DFT results

dissociation of adsorbed N2O into adsorbed N2 and O on CH2CHCH2-precovered Mo(110) (2.7 CH2CHCH2 per nm²), surface cell area 1.12 nm² by RPBE//rev-vdW-DF2 → E_a,rev (from separately adsorbed products) 3.02 eV, energy of the activated complex relative to the reactant in the gas phase -1.97 eV
decomposition of chemisorbed OH into hydrogen and oxygen adatoms on Rh(111) pre-covered with 9.9 oxygen atoms per nm², surface cell area 1.01 nm² by rev-vdW-DF2 (remark: this method missed its lab check on clean surfaces' barriers; the layer rearranges into a higher form than its reference, and a lower one may exist; the search may have missed a lower arrangement of the layer) → E_a,rev (from separately adsorbed products) 0.83 eV
the reaction RuO(cymene)* → Ru(cymene)* + O* on Ru(10-15) precovered with 8.9 O per nm², 1.69 nm² cell, cymene: p-cymene by RPBE//rev-vdW-DF2 (remark: the layer rearranges into a lower form than its reference; the layer has a lower arrangement that the search missed; the search may have missed a lower arrangement of the layer; the top lies below the separated reactants or products) → E_a,rev (from separately adsorbed products) 0.64 eV
reaction SiH4* → SiH3* + H* on Si-terminated MnP-type RhSi(011) (axes b < a < c) precovered with 12.6 Si per nm², surface cell area 1.58 nm² by RPBE//rev-vdW-DF2 (remark: the search may have missed a lower arrangement of the layer) → E_a,rev (from separately adsorbed products) 1.20 eV, energy of the activated complex relative to the reactant in the gas phase 0.59 eV